With PBE+D3(BJ), we obtain for neutral antisite Al on the Sb sublattice in ordered In₀.₅Al₀.₅As₀.₅Sb₀.₅ in No. 160 (28-site supercell, all Δμ = 0 relative to the elemental phases) (remark: doubtful: it includes the strain energy of another functional's geometry) a defect formation enthalpy ΔH_f of 2.55 eV.
With rev-vdW-DF2, we obtain for a NbAs(100) slab in No. 109 (film thickness 3.5 Å) a work function of 5.03 eV.